Relaxed structures from a DFT study of Mg at the coincidence interface of Ir(111) with Al-terminated α-Al2O3(0001)

They can include metastable forms and reference structures, such as a clean host or a free molecule. Learned potentials proposed many of the starting structures, and made any amorphous part.

A periodic cell (Al32Ir71MgO48), relaxed in r2SCAN with the first 28 atoms held:
152
Lattice="8.1561 4.7089 0 -8.1561 4.7089 0 0 0 22.6307" pbc="T T T"
O 1.307 0.859 19.34
O 2.683 3.057 19.34
O -2.771 3.213 19.34
O 0.092 3.15 19.34
O 5.385 3.213 19.34
O -1.395 5.411 19.34
O 6.761 5.411 19.34
O -3.987 5.504 19.34
O 4.17 5.504 19.34
O 1.307 5.568 19.34
O 2.683 7.766 19.34
O 0.092 7.859 19.34
Al -1.358 2.355 19.855
Al -5.436 4.71 19.855
Al 2.72 4.71 19.855
Al -1.358 7.064 19.855
Ir 1.306 0.819 21.893
Ir 2.718 3.076 21.893
Ir -2.772 3.174 21.893
Ir 0.058 3.17 21.893
Ir 5.384 3.174 21.893
Ir -1.36 5.43 21.893
Ir 6.796 5.43 21.893
Ir -4.02 5.525 21.893
Ir 1.306 5.528 21.893
Ir 4.136 5.525 21.893
Ir 2.718 7.785 21.893
Ir 0.058 7.879 21.893
Ir -1.368 2.349 1.435
Ir -5.448 4.706 1.434
Ir 2.709 4.707 1.438
Ir -1.369 7.058 1.434
Ir 1.351 2.347 1.474
Ir 4.065 2.346 1.471
Ir -2.725 4.702 1.478
Ir -0.011 4.702 1.471
Ir 5.429 4.704 1.473
Ir 8.142 4.7 1.477
Ir 1.35 7.058 1.474
Ir 4.067 7.057 1.471
Ir 4.062 3.915 3.65
Ir -2.735 6.272 3.65
Ir -0.015 1.561 3.655
Ir 2.705 1.561 3.663
Ir -4.095 3.917 3.651
Ir -1.367 3.913 3.663
Ir 1.345 3.916 3.651
Ir 6.778 3.912 3.663
Ir -0.015 6.269 3.651
Ir 2.705 6.277 3.664
Ir 5.422 6.273 3.651
Ir 1.343 8.627 3.654
Ir 1.343 0.775 5.895
Ir -2.745 3.13 5.894
Ir -0.021 3.136 5.88
Ir 2.705 3.128 5.895
Ir 5.425 3.132 5.874
Ir -4.095 5.488 5.896
Ir -1.378 5.489 5.893
Ir 1.338 5.477 5.894
Ir 4.065 5.48 5.893
Ir 6.785 5.492 5.894
Ir -0.008 7.839 5.895
Ir 2.705 7.832 5.88
Ir 1.362 2.329 8.095
Ir 4.046 2.336 8.132
Ir -1.376 2.353 8.063
Ir -5.458 4.722 8.098
Ir -2.75 4.704 8.081
Ir -0.025 4.693 8.113
Ir 2.699 4.685 8.08
Ir 5.423 4.689 8.061
Ir -1.385 7.061 8.065
Ir 1.35 7.051 8.063
Ir 4.051 7.051 8.116
Ir -0.011 9.41 8.123
Ir -0.085 1.583 10.255
Ir -4.085 3.925 10.267
Ir -1.416 3.887 10.28
Ir 1.35 3.92 10.258
Ir 4.034 3.934 10.277
Ir 6.724 3.885 10.277
Ir -2.734 6.235 10.282
Ir 5.424 6.236 10.298
Ir -0.039 6.29 10.296
Ir 2.656 6.25 10.279
Ir 1.328 8.555 10.265
Mg 2.545 1.485 10.643
Al 0.006 4.715 12.348
Al 8.144 4.706 12.325
Al -4.068 2.349 12.35
Al 4.194 2.421 12.412
O 2.691 1.582 12.756
O 1.429 3.856 12.842
O -4.026 4.013 12.832
O 1.422 8.58 12.837
O 0.061 1.649 12.85
O -1.436 3.913 12.858
O 6.71 3.916 12.88
O 4.134 4.056 12.89
O -2.613 6.193 12.882
O 5.508 6.214 12.867
O 2.635 6.281 12.863
O 0.057 6.366 12.867
Al -5.416 4.731 13.729
Al -1.336 2.358 13.756
Al 2.722 4.726 13.766
Al -1.326 7.069 13.78
Al 1.378 2.366 14.003
Al -2.697 4.707 14.024
Al 5.454 4.727 14.045
Al 1.377 7.079 14.017
O -1.349 0.904 15.011
O -2.609 3.096 15.005
O -0.074 3.085 14.998
O 2.725 3.248 14.991
O -5.428 3.264 14.993
O -4.157 5.447 14.984
O 3.995 5.445 15.021
O -6.677 5.46 14.975
O 1.469 5.452 15.008
O -1.349 5.607 15.018
O -2.608 7.805 15.015
O -0.069 7.797 15.01
Al -4.069 2.366 15.858
Al 4.088 2.36 15.86
Al -8.135 4.72 15.852
Al 0.014 4.711 15.859
Al -1.351 2.359 16.341
Al -5.425 4.715 16.328
Al 2.729 4.719 16.344
Al -1.35 7.066 16.351
O 0.018 1.465 17.189
O -2.809 1.624 17.196
O 2.816 1.633 17.186
O -4.065 3.821 17.188
O 4.089 3.818 17.194
O -6.884 3.982 17.185
O -1.26 3.986 17.195
O 1.271 3.976 17.192
O 6.895 3.989 17.195
O 0.015 6.174 17.198
O -2.811 6.329 17.195
O 2.814 6.348 17.195
Al 1.364 2.356 18.174
Al -2.715 4.71 18.176
Al 5.442 4.711 18.176
Al 1.364 7.068 18.175
Al 0.003 0.002 18.436
Al -4.075 2.356 18.439
Al 4.08 2.355 18.439
Al 0.003 4.711 18.439

A periodic cell (Al32Ir71MgO48), relaxed in r2SCAN with the first 28 atoms held:
152
Lattice="8.1561 4.7089 0 -8.1561 4.7089 0 0 0 22.6307" pbc="T T T"
O 1.307 0.859 19.34
O 2.683 3.057 19.34
O -2.771 3.213 19.34
O 0.092 3.15 19.34
O 5.385 3.213 19.34
O -1.395 5.411 19.34
O 6.761 5.411 19.34
O -3.987 5.504 19.34
O 4.17 5.504 19.34
O 1.307 5.568 19.34
O 2.683 7.766 19.34
O 0.092 7.859 19.34
Al -1.358 2.355 19.855
Al -5.436 4.71 19.855
Al 2.72 4.71 19.855
Al -1.358 7.064 19.855
Ir 1.306 0.819 21.893
Ir 2.718 3.076 21.893
Ir -2.772 3.174 21.893
Ir 0.058 3.17 21.893
Ir 5.384 3.174 21.893
Ir -1.36 5.43 21.893
Ir 6.796 5.43 21.893
Ir -4.02 5.525 21.893
Ir 1.306 5.528 21.893
Ir 4.136 5.525 21.893
Ir 2.718 7.785 21.893
Ir 0.058 7.879 21.893
Ir -1.357 2.354 1.435
Ir -5.438 4.707 1.435
Ir 2.719 4.709 1.44
Ir -1.359 7.065 1.435
Ir 0.001 0 1.48
Ir -4.077 2.354 1.484
Ir 1.358 2.355 1.474
Ir 4.079 2.354 1.485
Ir -2.718 4.71 1.478
Ir 0.001 4.709 1.485
Ir 5.439 4.708 1.474
Ir 1.36 7.066 1.474
Ir -2.72 1.572 3.654
Ir 0 1.57 3.666
Ir -6.795 3.926 3.666
Ir -4.08 3.932 3.663
Ir -1.361 3.917 3.663
Ir 1.365 3.918 3.663
Ir 4.083 3.932 3.663
Ir -5.433 6.279 3.654
Ir -2.71 6.279 3.662
Ir 0 6.276 3.654
Ir 2.713 6.278 3.663
Ir -1.357 8.632 3.666
Ir -1.361 0.787 5.895
Ir 1.365 0.789 5.894
Ir -5.449 3.148 5.916
Ir -2.717 3.142 5.907
Ir 0.001 3.125 5.916
Ir 2.721 3.14 5.906
Ir 5.454 3.149 5.916
Ir -4.075 5.496 5.907
Ir -1.357 5.493 5.906
Ir 1.362 5.495 5.907
Ir 4.079 5.496 5.907
Ir 0.003 7.846 5.895
Ir -4.075 2.357 8.119
Ir -1.355 2.351 8.1
Ir 1.359 2.351 8.096
Ir 4.081 2.357 8.12
Ir -5.44 4.711 8.099
Ir -2.716 4.71 8.088
Ir 0.003 4.71 8.119
Ir 2.721 4.711 8.089
Ir 5.445 4.709 8.096
Ir -1.355 7.07 8.1
Ir 1.36 7.069 8.097
Mg 0.002 0.001 8.2
Ir -2.632 1.522 10.302
Ir 2.636 1.523 10.3
Ir 0.005 1.686 10.328
Ir -6.695 3.868 10.328
Ir -1.429 3.892 10.298
Ir 1.431 3.891 10.298
Ir 6.698 3.868 10.328
Ir -4.068 4.003 10.299
Ir 4.077 4.003 10.299
Ir -2.652 6.235 10.3
Ir 2.654 6.237 10.298
Ir 0.005 6.377 10.302
Al 0.001 0.001 12.317
Al -4.077 2.355 12.322
Al 4.078 2.355 12.322
Al 0.002 4.71 12.322
O 2.629 1.56 12.84
O 0.037 1.652 12.837
O -1.448 3.915 12.84
O 1.414 3.852 12.841
O 6.71 3.915 12.836
O -4.04 4.008 12.84
O 4.115 4.008 12.84
O -2.664 6.206 12.839
O 5.493 6.206 12.838
O 2.63 6.269 12.841
O 0.037 6.363 12.838
O 1.413 8.562 12.836
Al -1.358 2.355 13.746
Al -5.436 4.71 13.747
Al 2.72 4.71 13.747
Al -1.358 7.064 13.746
Al 1.361 2.356 14.01
Al -2.718 4.71 14.009
Al 5.438 4.71 14.009
Al 1.361 7.064 14.009
O -1.364 0.894 14.99
O -2.62 3.091 14.992
O -0.09 3.079 14.991
O -5.443 3.249 14.991
O 2.714 3.249 14.992
O -6.699 5.445 14.991
O -4.168 5.435 14.992
O 1.457 5.446 14.992
O 3.989 5.435 14.992
O -1.364 5.603 14.991
O -2.62 7.8 14.991
O -0.09 7.79 14.99
Al 0.001 0.001 15.848
Al -4.077 2.355 15.848
Al 4.08 2.355 15.848
Al 0.001 4.709 15.848
Al -1.358 2.355 16.334
Al -5.436 4.71 16.334
Al 2.72 4.71 16.334
Al -1.358 7.064 16.334
O 0.008 1.461 17.186
O 2.811 1.631 17.187
O -4.07 3.816 17.186
O 4.086 3.816 17.187
O -1.267 3.985 17.186
O 1.263 3.974 17.187
O 6.889 3.985 17.186
O 0.008 6.17 17.187
O -2.815 6.328 17.186
O 2.811 6.339 17.187
O 5.341 6.328 17.187
O 1.263 8.683 17.186
Al 1.36 2.355 18.173
Al -2.718 4.71 18.172
Al 5.439 4.709 18.173
Al 1.361 7.065 18.173
Al 0.001 0.001 18.434
Al -4.077 2.355 18.435
Al 4.08 2.355 18.435
Al 0.001 4.709 18.435

A periodic cell (Al32Ir72MgO48), relaxed in r2SCAN with the first 28 atoms held:
153
Lattice="8.1561 4.7089 0 -8.1561 4.7089 0 0 0 22.6307" pbc="T T T"
O 1.307 0.859 19.34
O 2.683 3.057 19.34
O -2.771 3.213 19.34
O 0.092 3.15 19.34
O 5.385 3.213 19.34
O -1.395 5.411 19.34
O 6.761 5.411 19.34
O -3.987 5.504 19.34
O 4.17 5.504 19.34
O 1.307 5.568 19.34
O 2.683 7.766 19.34
O 0.092 7.859 19.34
Al -1.358 2.355 19.855
Al -5.436 4.71 19.855
Al 2.72 4.71 19.855
Al -1.358 7.064 19.855
Ir 1.306 0.819 21.893
Ir 2.718 3.076 21.893
Ir -2.772 3.174 21.893
Ir 0.058 3.17 21.893
Ir 5.384 3.174 21.893
Ir -1.36 5.43 21.893
Ir 6.796 5.43 21.893
Ir -4.02 5.525 21.893
Ir 1.306 5.528 21.893
Ir 4.136 5.525 21.893
Ir 2.718 7.785 21.893
Ir 0.058 7.879 21.893
Ir -4.077 2.354 1.444
Ir -1.359 2.354 1.412
Ir 4.078 2.355 1.445
Ir -8.154 4.709 1.445
Ir -5.437 4.709 1.412
Ir 0.001 4.708 1.445
Ir 2.719 4.709 1.412
Ir -1.359 7.063 1.413
Ir 1.36 2.355 1.454
Ir -2.719 4.71 1.451
Ir 5.44 4.71 1.45
Ir 1.36 7.062 1.451
Ir -2.718 1.574 3.609
Ir 0 1.569 3.611
Ir -6.795 3.924 3.608
Ir -4.079 3.922 3.61
Ir -1.357 3.925 3.608
Ir 1.361 3.926 3.61
Ir 4.08 3.925 3.608
Ir -5.434 6.279 3.611
Ir -2.719 6.283 3.608
Ir -0.001 6.276 3.609
Ir 2.724 6.278 3.61
Ir -1.353 8.632 3.609
Ir -1.355 0.783 5.826
Ir -2.729 3.145 5.82
Ir -0.004 3.146 5.819
Ir 2.73 3.143 5.818
Ir 5.445 3.145 5.821
Ir -6.796 5.487 5.819
Ir -4.074 5.497 5.826
Ir -1.363 5.497 5.821
Ir 1.359 5.495 5.826
Ir 4.09 5.504 5.819
Ir 0.004 7.842 5.82
Ir 2.725 7.836 5.82
Ir -1.369 2.368 7.971
Ir 1.363 2.356 7.98
Ir 4.102 2.374 8.002
Ir -5.439 4.692 7.971
Ir -2.717 4.706 8.003
Ir -0.024 4.72 8.003
Ir 2.74 4.714 7.971
Ir 5.437 4.713 8.003
Ir -1.356 7.065 8.006
Ir 1.367 7.066 8.002
Ir 0.008 9.391 8.002
Ir -4.075 2.356 8.064
Ir -0.07 1.51 10.081
Ir 1.346 4.018 10.082
Ir -5.348 6.245 10.081
Ir -2.699 1.566 10.217
Ir -6.773 3.923 10.2
Ir -4.082 3.941 10.218
Ir -1.37 3.906 10.199
Ir 4.07 3.942 10.2
Ir -2.683 6.266 10.205
Ir -0.004 6.313 10.204
Ir 2.708 6.266 10.217
Ir -1.386 8.611 10.204
Mg 1.36 2.355 11.935
Al 8.121 4.7 12.35
Al -4.077 2.355 12.354
Al 0.011 4.745 12.35
Al -4.05 7.038 12.35
O -1.408 3.903 12.905
O 6.688 3.914 12.891
O -4.046 4.009 12.888
O 4.085 3.978 12.906
O -2.654 6.189 12.89
O 5.496 6.211 12.889
O 2.632 6.263 12.889
O 0.047 6.379 12.891
O 1.404 8.601 12.905
O 0.088 1.579 13.108
O 2.669 1.641 13.107
O 1.325 3.845 13.108
Al -1.37 2.352 13.823
Al -5.428 4.7 13.822
Al 2.724 4.721 13.823
Al -1.358 7.064 13.78
Al -2.709 4.704 14.042
Al 5.43 4.705 14.042
Al 1.361 7.074 14.042
Al 1.361 2.355 14.413
O -2.623 3.096 15.039
O -5.445 3.244 15.039
O 3.994 5.435 15.039
O -1.363 5.606 15.036
O -2.618 7.797 15.036
O -0.093 7.789 15.036
O -1.391 0.891 15.069
O -0.122 3.082 15.144
O 2.731 3.276 15.144
O -6.684 5.417 15.144
O -4.152 5.413 15.069
O 1.469 5.469 15.069
Al -4.077 2.355 15.871
Al -0.001 4.744 15.898
Al -4.046 7.049 15.898
Al -0.027 9.399 15.898
Al -1.371 2.36 16.395
Al -5.434 4.696 16.395
Al 2.731 4.719 16.395
Al -1.358 7.064 16.354
O 0.001 1.458 17.233
O 2.817 1.626 17.233
O -4.068 3.811 17.221
O 4.099 3.821 17.233
O -1.278 3.994 17.233
O 1.264 3.981 17.233
O 6.889 3.978 17.218
O 0.002 6.174 17.218
O -2.809 6.331 17.218
O 2.814 6.344 17.222
O 5.335 6.328 17.221
O 1.261 8.668 17.233
Al 1.361 2.355 18.191
Al -2.718 4.711 18.184
Al 5.44 4.709 18.184
Al 1.36 7.063 18.184
Al -4.077 2.355 18.448
Al 4.08 2.358 18.452
Al -8.153 4.708 18.452
Al -0.002 4.709 18.452

A periodic cell (Al32Ir71MgO48), relaxed in r2SCAN with the first 28 atoms held:
152
Lattice="8.1561 4.7089 0 -8.1561 4.7089 0 0 0 22.6307" pbc="T T T"
O 1.307 0.859 19.34
O 2.683 3.057 19.34
O -2.771 3.213 19.34
O 0.092 3.15 19.34
O 5.385 3.213 19.34
O -1.395 5.411 19.34
O 6.761 5.411 19.34
O -3.987 5.504 19.34
O 4.17 5.504 19.34
O 1.307 5.568 19.34
O 2.683 7.766 19.34
O 0.092 7.859 19.34
Al -1.358 2.355 19.855
Al -5.436 4.71 19.855
Al 2.72 4.71 19.855
Al -1.358 7.064 19.855
Ir 1.306 0.819 21.893
Ir 2.718 3.076 21.893
Ir -2.772 3.174 21.893
Ir 0.058 3.17 21.893
Ir 5.384 3.174 21.893
Ir -1.36 5.43 21.893
Ir 6.796 5.43 21.893
Ir -4.02 5.525 21.893
Ir 1.306 5.528 21.893
Ir 4.136 5.525 21.893
Ir 2.718 7.785 21.893
Ir 0.058 7.879 21.893
Ir -1.357 2.353 1.433
Ir -5.436 4.711 1.432
Ir 2.718 4.708 1.433
Ir -1.359 7.064 1.437
Ir 0.001 0.002 1.469
Ir -4.077 2.355 1.473
Ir 1.36 2.355 1.484
Ir -2.719 4.71 1.487
Ir 0.004 4.708 1.469
Ir 5.438 4.71 1.487
Ir -4.079 7.062 1.469
Ir 1.36 7.064 1.487
Ir -1.362 3.926 3.649
Ir 4.083 3.928 3.649
Ir 1.361 8.629 3.649
Ir -2.713 1.576 3.66
Ir 0.002 1.573 3.665
Ir 2.719 1.57 3.665
Ir -4.082 3.926 3.661
Ir 1.362 3.923 3.664
Ir -2.72 6.285 3.659
Ir -0.001 6.274 3.66
Ir 2.724 6.274 3.66
Ir -1.35 8.634 3.66
Ir -1.343 0.792 5.912
Ir -5.434 3.138 5.902
Ir -2.719 3.142 5.903
Ir -0.006 3.145 5.888
Ir 2.73 3.145 5.887
Ir -6.793 5.485 5.888
Ir -4.088 5.504 5.912
Ir -1.357 5.496 5.903
Ir 1.361 5.48 5.912
Ir 4.083 5.496 5.903
Ir -2.714 7.849 5.903
Ir 0.001 7.848 5.903
Ir 0.009 0.005 8.127
Ir -4.075 2.357 8.124
Ir -1.355 2.357 8.09
Mg 1.362 2.356 8.103
Ir 4.077 2.359 8.127
Ir -5.436 4.711 8.091
Ir -2.717 4.711 8.086
Ir 0.004 4.705 8.128
Ir 2.723 4.708 8.09
Ir 5.441 4.712 8.086
Ir -1.356 7.064 8.089
Ir 1.364 7.064 8.086
Ir 0.004 1.608 10.286
Ir 2.687 1.553 10.283
Ir -6.746 3.917 10.288
Ir -1.388 3.887 10.286
Ir 1.395 3.905 10.286
Ir 6.738 3.894 10.296
Ir -4.068 3.98 10.297
Ir 4.065 3.971 10.289
Ir -2.658 6.242 10.298
Ir 5.485 6.246 10.296
Ir 0.006 6.348 10.299
Ir 2.67 6.257 10.294
Al 0.006 0.016 12.337
Al -4.077 2.355 12.335
Al 4.064 2.352 12.337
Al 0.012 4.698 12.337
O -1.448 3.916 12.845
O 6.709 3.916 12.826
O -4.043 4.012 12.834
O 4.116 4.007 12.844
O -2.665 6.207 12.826
O 5.498 6.206 12.836
O 2.627 6.265 12.837
O 0.038 6.361 12.825
O 1.413 8.56 12.844
O 2.622 1.565 12.867
O 0.045 1.658 12.867
O 1.415 3.843 12.867
Al -1.358 7.064 13.736
Al -1.356 2.357 13.752
Al -5.438 4.71 13.752
Al 2.72 4.707 13.752
Al 1.361 2.355 14.028
Al -2.717 4.71 14.006
Al 5.439 4.71 14.007
Al 1.361 7.064 14.007
O -1.367 0.892 14.994
O -2.622 3.091 14.991
O -0.093 3.08 15.008
O -5.441 3.247 14.991
O 2.716 3.252 15.007
O -6.696 5.442 15.007
O -4.164 5.433 14.994
O 1.457 5.449 14.995
O 3.99 5.436 14.992
O -1.363 5.605 14.986
O -2.619 7.798 14.986
O -0.091 7.789 14.986
Al -4.077 2.355 15.849
Al 0.001 4.713 15.85
Al 8.155 4.708 15.85
Al -4.074 7.063 15.85
Al -1.357 2.357 16.336
Al -5.438 4.709 16.336
Al 2.721 4.708 16.336
Al -1.358 7.064 16.329
O 0.007 1.461 17.191
O 2.812 1.63 17.19
O -4.071 3.816 17.188
O 4.089 3.817 17.19
O -1.269 3.987 17.19
O 1.263 3.975 17.191
O 6.889 3.983 17.186
O 0.006 6.171 17.186
O -2.814 6.329 17.186
O 2.812 6.339 17.188
O 5.342 6.329 17.188
O 1.263 8.68 17.19
Al 1.361 2.355 18.172
Al -2.718 4.71 18.172
Al 5.44 4.71 18.172
Al 1.36 7.063 18.172
Al 0.001 0.001 18.435
Al -4.077 2.355 18.435
Al 4.079 2.355 18.435
Al 0.001 4.71 18.435

A periodic cell (Al32Ir71MgO48), relaxed in r2SCAN with the first 28 atoms held:
152
Lattice="8.1561 4.7089 0 -8.1561 4.7089 0 0 0 22.6307" pbc="T T T"
O 1.307 0.859 19.34
O 2.683 3.057 19.34
O -2.771 3.213 19.34
O 0.092 3.15 19.34
O 5.385 3.213 19.34
O -1.395 5.411 19.34
O 6.761 5.411 19.34
O -3.987 5.504 19.34
O 4.17 5.504 19.34
O 1.307 5.568 19.34
O 2.683 7.766 19.34
O 0.092 7.859 19.34
Al -1.358 2.355 19.855
Al -5.436 4.71 19.855
Al 2.72 4.71 19.855
Al -1.358 7.064 19.855
Ir 1.306 0.819 21.893
Ir 2.718 3.076 21.893
Ir -2.772 3.174 21.893
Ir 0.058 3.17 21.893
Ir 5.384 3.174 21.893
Ir -1.36 5.43 21.893
Ir 6.796 5.43 21.893
Ir -4.02 5.525 21.893
Ir 1.306 5.528 21.893
Ir 4.136 5.525 21.893
Ir 2.718 7.785 21.893
Ir 0.058 7.879 21.893
Ir -1.359 2.354 1.447
Ir -5.435 4.708 1.45
Ir 2.718 4.708 1.449
Ir -1.359 7.065 1.45
Ir 0.002 0.003 1.469
Ir -4.075 2.353 1.469
Ir 1.358 2.353 1.472
Ir 4.079 2.355 1.473
Ir -2.715 4.709 1.472
Ir -0.002 4.708 1.469
Ir 5.437 4.712 1.472
Ir 1.36 7.064 1.476
Ir -4.083 3.928 3.649
Ir 1.366 3.928 3.648
Ir -1.357 8.626 3.648
Ir -2.715 1.571 3.664
Ir -0.001 1.572 3.665
Ir 2.718 1.574 3.66
Ir -6.802 3.926 3.659
Ir -1.357 3.922 3.664
Ir 4.085 3.926 3.66
Ir -2.72 6.274 3.66
Ir 0.003 6.274 3.659
Ir 2.725 6.283 3.659
Ir 1.348 0.792 5.912
Ir -5.438 3.139 5.903
Ir -2.724 3.147 5.887
Ir 0.011 3.145 5.886
Ir 2.723 3.141 5.902
Ir -4.077 5.496 5.902
Ir -1.356 5.479 5.912
Ir 1.363 5.497 5.903
Ir 4.093 5.504 5.913
Ir 6.799 5.484 5.886
Ir -2.717 7.847 5.903
Ir 0.004 7.848 5.903
Ir -0.002 0.006 8.128
Ir -4.068 2.359 8.127
Mg -1.356 2.355 8.103
Ir 1.361 2.357 8.087
Ir 4.081 2.356 8.123
Ir -5.434 4.712 8.088
Ir -2.716 4.708 8.088
Ir 0.003 4.704 8.127
Ir 2.723 4.71 8.089
Ir 5.443 4.711 8.087
Ir -1.357 7.063 8.089
Ir 1.361 7.065 8.085
Ir -2.687 1.551 10.283
Ir 0.005 1.607 10.283
Ir -6.735 3.89 10.298
Ir -1.389 3.908 10.281
Ir 1.391 3.885 10.29
Ir 6.749 3.921 10.287
Ir -4.055 3.969 10.289
Ir 4.078 3.981 10.297
Ir -5.483 6.249 10.295
Ir 2.662 6.245 10.296
Ir -2.667 6.254 10.297
Ir 0.003 6.348 10.298
Al -0.001 0.018 12.337
Al -4.06 2.349 12.337
Al 4.079 2.355 12.334
Al -0.013 4.699 12.337
O 2.626 1.559 12.836
O 1.412 3.852 12.842
O 6.71 3.917 12.843
O -4.04 4.006 12.842
O 4.117 4.012 12.835
O -2.661 6.204 12.834
O 2.632 6.269 12.828
O 0.036 6.361 12.827
O 1.414 8.563 12.827
O 0.033 1.66 12.87
O -1.451 3.908 12.87
O 5.5 6.207 12.87
Al -5.436 4.709 13.743
Al 2.719 4.71 13.743
Al -1.357 7.065 13.743
Al -1.358 2.355 13.771
Al 1.358 2.356 14.014
Al -2.717 4.706 14.014
Al 5.441 4.712 14.014
Al 1.361 7.064 14.001
O -1.366 0.892 15.01
O -2.621 3.093 15.01
O -0.087 3.08 15.01
O -5.443 3.247 14.987
O 2.715 3.248 14.991
O -6.696 5.443 14.994
O -4.168 5.436 14.991
O 1.456 5.447 14.987
O 3.985 5.434 14.994
O -1.363 5.607 14.994
O -2.621 7.799 14.991
O -0.088 7.79 14.987
Al 4.079 2.355 15.848
Al -4.079 2.355 15.85
Al -8.153 4.708 15.85
Al 0.002 4.712 15.85
Al -1.358 2.355 16.345
Al -5.437 4.71 16.332
Al 2.721 4.71 16.332
Al -1.358 7.064 16.332
O 0.009 1.461 17.193
O 2.811 1.631 17.187
O -4.073 3.817 17.189
O 4.086 3.816 17.187
O -1.267 3.987 17.193
O 1.265 3.976 17.189
O 6.89 3.982 17.189
O 0.008 6.171 17.187
O -2.815 6.328 17.187
O 2.81 6.34 17.187
O 5.34 6.327 17.193
O 1.263 8.682 17.187
Al 1.361 2.355 18.173
Al -2.718 4.71 18.173
Al 5.439 4.709 18.172
Al 1.361 7.064 18.171
Al 0.002 0.001 18.436
Al -4.077 2.355 18.436
Al 4.079 2.355 18.434
Al 0.001 4.71 18.435

A periodic cell (Al32Ir72MgO48), relaxed in r2SCAN with the first 28 atoms held:
153
Lattice="8.1561 4.7089 0 -8.1561 4.7089 0 0 0 22.6307" pbc="T T T"
O 1.307 0.859 19.34
O 2.683 3.057 19.34
O -2.771 3.213 19.34
O 0.092 3.15 19.34
O 5.385 3.213 19.34
O -1.395 5.411 19.34
O 6.761 5.411 19.34
O -3.987 5.504 19.34
O 4.17 5.504 19.34
O 1.307 5.568 19.34
O 2.683 7.766 19.34
O 0.092 7.859 19.34
Al -1.358 2.355 19.855
Al -5.436 4.71 19.855
Al 2.72 4.71 19.855
Al -1.358 7.064 19.855
Ir 1.306 0.819 21.893
Ir 2.718 3.076 21.893
Ir -2.772 3.174 21.893
Ir 0.058 3.17 21.893
Ir 5.384 3.174 21.893
Ir -1.36 5.43 21.893
Ir 6.796 5.43 21.893
Ir -4.02 5.525 21.893
Ir 1.306 5.528 21.893
Ir 4.136 5.525 21.893
Ir 2.718 7.785 21.893
Ir 0.058 7.879 21.893
Ir 0 0 1.443
Ir -4.076 2.355 1.443
Ir -1.359 2.354 1.414
Ir 1.36 2.354 1.448
Ir 4.079 2.354 1.443
Ir -5.438 4.709 1.412
Ir -2.718 4.71 1.448
Ir 0.001 4.708 1.443
Ir 2.72 4.71 1.411
Ir 5.438 4.709 1.448
Ir -1.358 7.062 1.412
Ir 1.36 7.064 1.449
Ir -2.718 1.571 3.607
Ir 0.001 1.57 3.608
Ir 2.723 1.572 3.606
Ir -6.799 3.925 3.605
Ir -4.079 3.925 3.606
Ir -1.356 3.924 3.607
Ir 1.362 3.927 3.605
Ir 4.08 3.922 3.606
Ir -2.72 6.28 3.605
Ir 0.003 6.276 3.605
Ir 2.723 6.282 3.605
Ir -1.356 8.632 3.606
Ir -5.441 3.144 5.815
Ir -2.725 3.143 5.813
Ir 0.009 3.147 5.813
Ir 2.735 3.145 5.814
Ir -6.795 5.492 5.822
Ir -4.086 5.505 5.815
Ir -1.354 5.496 5.821
Ir 1.368 5.498 5.816
Ir 4.078 5.497 5.821
Ir 6.801 5.486 5.813
Ir -2.719 7.835 5.815
Ir 0.002 7.842 5.817
Ir -4.099 2.376 7.993
Ir -1.355 2.356 7.974
Ir 1.376 2.372 7.962
Ir -5.432 4.713 7.999
Ir -2.736 4.714 7.962
Ir 0.032 4.72 7.993
Ir 2.723 4.706 8
Ir 5.447 4.691 7.962
Ir -1.36 7.065 8
Ir 1.363 7.064 8.003
Ir -0.003 9.388 7.994
Ir 4.081 2.356 8.058
Ir 0.093 1.497 10.065
Ir -1.341 4.039 10.064
Ir 5.331 6.239 10.064
Ir 2.706 1.574 10.212
Ir -4.06 3.94 10.193
Ir 1.364 3.904 10.193
Ir 4.09 3.935 10.212
Ir 6.777 3.931 10.193
Ir -2.714 6.265 10.213
Ir 0.013 6.316 10.204
Ir 2.683 6.27 10.203
Ir 1.386 8.605 10.203
Mg -1.358 2.354 11.854
Al 4.079 2.355 12.356
Al -8.122 4.719 12.351
Al -0.023 4.733 12.351
Al 4.072 7.031 12.351
O 2.621 1.567 12.889
O 1.367 3.841 12.905
O -4.008 3.972 12.905
O 4.126 4.012 12.889
O 6.722 3.96 12.904
O -2.665 6.195 12.888
O 2.625 6.258 12.879
O 0.03 6.372 12.879
O 1.427 8.562 12.88
O -2.659 1.582 13.082
O -0.038 1.614 13.082
O -1.377 3.868 13.081
Al -5.419 4.702 13.768
Al 2.705 4.698 13.768
Al -1.361 7.082 13.768
Al 1.361 7.064 14.035
Al -1.358 2.355 14.149
Al 1.366 2.352 14.085
Al -2.717 4.716 14.085
Al 5.433 4.706 14.085
O -5.442 3.247 15.029
O 2.714 3.249 15.033
O -4.169 5.435 15.033
O 1.456 5.446 15.029
O -2.62 7.799 15.033
O -0.089 7.79 15.029
O -6.688 5.438 15.051
O 3.977 5.429 15.051
O -1.363 5.616 15.051
O -1.401 0.873 15.178
O -2.62 3.134 15.178
O -0.053 3.059 15.178
Al 4.079 2.355 15.873
Al 0.009 4.731 15.894
Al 4.056 7.06 15.895
Al 0.016 9.401 15.894
Al -5.436 4.711 16.354
Al 2.721 4.709 16.354
Al -1.359 7.063 16.354
Al -1.358 2.355 16.539
O 2.812 1.632 17.21
O -4.087 3.82 17.231
O 4.087 3.814 17.21
O 1.275 3.986 17.231
O 0.01 6.174 17.213
O -2.817 6.328 17.21
O 2.807 6.339 17.213
O -1.262 8.677 17.231
O 1.265 8.679 17.212
O 0.023 1.452 17.262
O -1.266 4.003 17.261
O 5.325 6.32 17.261
Al 1.372 2.359 18.189
Al -2.727 4.718 18.189
Al 5.436 4.697 18.189
Al 1.361 7.064 18.176
Al 4.079 2.355 18.44
Al 0.005 4.715 18.457
Al 4.073 7.065 18.457
Al 0.004 9.413 18.457
